formula & space group & functional & calculated band-gap energy [eV] \\
\hline
W2AlTlO8 & P-3m1 & WC & 4.73 \\